DFT results

We ran r2SCAN on ZrNi2Pt in Cmcm and found that its L* value is 82, its CIELAB red-green coordinate a* is 0.00, its colour coordinate b* is 1 and its C* is 1. When tetragonal Ca6N2Te3 in I4/mmm is calculated with r2SCAN+rVV10, the formation energy is -1.52 eV/atom.